low-density a-InGaZnO<sub>4</sub> (ρ = 5.24 g/cm³), O atom (bonded to 1 In, 1 Ga and 1 Zn; 3.34 Å from the defect) at interstitial H (charge -1; as a hydroxyl; nearest metals Zn at 2.5 Å, In at 2.7 Å, Zn at 2.7 Å, Ga at 3.0 Å and Zn at 3.2 Å)
functional: DFT (r2SCAN)
remark: such values missed their lab check; a learned potential made the glass; metals trap two of the electrons, and in HSE06 such forms are almost never as stable as charge +1; includes a lasting rearrangement of the glass
quadrupole coupling C_Q of ¹⁷O: -5.74 MHz
field-gradient asymmetry η: 0.64